First-principles data

Task: estimate the PET-MAD-S 1.6 (machine-learned potential) result for Fr₃AtI₂Br₃Cl₃ [Cm].
Answer: bulk modulus K 16 GPa

Task: estimate the LDA result for AgCdScSe₃ [Cm] (remark: doubtful: it includes the strain energy of another functional's geometry).
Answer: formation energy from the elements -0.7 eV/atom

Q: What does OFR2 give for TaPt₂Cu [Pmmm]?
A: The theoretical band-gap energy is 0.0 eV.

Task: estimate the PET-OMat-S (machine-learned potential) result for MgMoAu2 [P4/mmm].
Answer: lowest zone-center optical phonon frequency (negative if imaginary) 71.74 cm-1

Q: What does MACE-MPA-0 (machine-learned potential) give for Ti₆Al₂C [P6̄2m] (remark: without LO-TO splitting)?
A: The highest optical phonon frequency at Γ is 275 cm-1.

Q: What does PBEsol give for Al₃PO₇ [R3m]?
A: The cell volume per atom is 10 Å³/atom.

Task: estimate the r2SCAN result for MgLaCu2 [Fm-3m] (+3.6% biaxial strain in the (111) plane, other dimensions held) (remark: without LO-TO splitting).
Answer: highest optical phonon frequency at Γ 219 cm-1

Task: estimate the HSE06 result for FeC₂N₂S₂ [C2/m] (+1.5% uniaxial strain along [100]) (remark: not the ground state).
Answer: net magnetic moment μ 0.6 μB per atom

Task: estimate the PET-OMat-S (machine-learned potential) result for In₂PbCl₆ [R3].
Answer: formation energy from the elements -1.3 eV/atom

Task: estimate the PBEsol result for Mg₂ZnTe₃ [P3̄m1].
Answer: average DOS within approximately ±0.2 eV of the Fermi level 0.249 states/eV per atom

Task: estimate the HSE06 result for ilmenite CdSnO₃ [R3̄] (+1.5% uniaxial strain along [11-20]).
Answer: theoretical E_g (direct) 2.845 eV, strain energy per atom 1.658 meV/atom and uniaxial stress (tension positive) 2.761 GPa
In experiments on unstrained CdSnO3 (ilmenite, R-3), the band gap is 3.07 eV.

Task: estimate the r2SCAN result for ordered Si₀.₅Ge₀.₃₇₅Sn₀.₁₂₅ [Cm] (remark: without LO-TO splitting).
Answer: highest optical phonon frequency at Γ 500 cm-1

Q: What does optB88-vdW give for CoNiAl₂ [Cm] (on the lattice of PtNiAl2)?
A: The average DOS within approximately ±0.2 eV of the Fermi level is 0.817 states/eV per atom, the ⟨v_F⟩ is 2.660 10⁵ m/s, the degree of spin polarisation around E_F is -28.79 % and the highest spin moment of any atom is 0.511 μ_B.

Q: What does PBEsol give for Ra3Sr3Te2O4 [P-1]?
A: The bulk modulus K is 30 GPa.

Task: estimate the PBEsol result for BeCdSi₂As₄ [I4̄].
Answer: formation energy from the elements -0.1 eV/atom

Task: estimate the HSE06 result for Rh₄Pt [I4/m] (on the lattice of Rh4Ni) (remark: without LO-TO splitting).
Answer: highest optical phonon frequency at Γ 253 cm-1

Q: What does r2SCAN give for Sc2MnAgC [P4/mmm] (+1.5% uniaxial strain along [001], other dimensions held)?
A: The average DOS within approximately ±0.4 eV of the Fermi level is 0.486 states/eV per atom, the highest Gamma-point phonon wavenumber of the calculated cell is 679.1 cm-1, the highest spin moment of any atom is 3.178 μ_B, the strain energy per atom is 2.600 meV/atom and the uniaxial stress (tension positive) is 3.319 GPa.

Q: What does PBEsol give for NaGaSe₂ [P3̄m1] (remark: doubtful)?
A: The ε_∞ (isotropic average) is 8.597, the c-axis lattice thermal conductivity at room temperature is 1.396 W/(m·K) and the zero-frequency electronic refractive index (directional average) is 2.932.

Q: What does r2SCAN give for Zn2SnGeP4 [I-4] (+2.4% shear strain between [100] and [001])?
A: The lowest zone-center optical phonon frequency (negative if imaginary) is 92.99 cm-1, the ε_∞ (isotropic average) is 10.59 and the zero-frequency electronic refractive index (directional average) is 3.255.

Q: What does SOGGA11-X give for CsAuF6 [R-3]?
A: The theoretical band-gap energy is 7.1 eV.

Q: What does PBEsol give for BaSr₃Pt₂I₂ [Pm]?
A: The average distance from Sr to its 4 nearest neighbors is 3.187 Å and the average distance from Ba to its 4 nearest neighbors is 3.211 Å.

Q: What does r2SCAN give for ordered CdS₀.₅Te₀.₅ [P3m1]?
A: The cell volume per atom is 30 Å³/atom.

Task: estimate the PBEsol+U result for BiCrF₆ [R3̄].
Answer: net magnetic moment μ 0.4 μB per atom

Task: estimate the PBEsol result for LiTiRuSb [F4̄3m].
Answer: directional harmonic mean hole mass ⟨1/m_h*⟩⁻¹ 0.810 m₀, isotropic shear modulus μ (Hill approximation) 69.64 GPa, modulus of elasticity (Hill average) 181.2 GPa, elastic modulus C11 214.6 GPa and elastic modulus C12 120.6 GPa

Q: What does rVV10 give for Sn₃O₂I₂ [C2/m]?
A: The directional harmonic mean hole mass ⟨1/m_h*⟩⁻¹ is 0.395 m₀.

Q: What does PET-OMat-S+D3(BJ) (machine-learned potential) give for CaMgVI₆ [P312]?
A: The formation energy from the elements is -1.3 eV/atom.

Q: What does CHGNet 0.3.0 (machine-learned potential) give for CoSb2-type IrN₂ (+1.2% biaxial strain in the (010) plane) (remark: doubtful; without LO-TO splitting)?
A: The highest optical phonon frequency at Γ is 812 cm-1.

Q: What does ωB97X give for Na2CuAg3Cl6 [C2] (-3.6% biaxial strain in the (100) plane)?
A: The theoretical E_g (direct) is 7.446 eV.

Task: estimate the Stillinger-Weber (force field) result for CdZn₂STe₂ [I4̄m2].
Answer: cell volume per atom 27 Å³/atom

Q: What does LDA give for VRuNiAu [Pmmm]?
A: The average DOS within approximately ±0.2 eV of the Fermi level is 0.934 states/eV per atom, the ⟨v_F⟩ is 2.243 10⁵ m/s, the degree of spin polarisation around E_F is 16.13 % and the highest spin moment of any atom is 0.194 μ_B.

Task: estimate the PBEsol result for LaBiAl₂O₆ [I4mm].
Answer: theoretical band-gap energy 2.8 eV

Task: estimate the DSH result for BeZn₂O₃ [Imm2].
Answer: theoretical band-gap energy 5.0 eV